{"formula": "CoRhAl2", "sg": "P4/mmm", "case": "at 12 GPa", "xc": "PBEsol", "total magnetic moment per atom [μB per atom]": 0.04}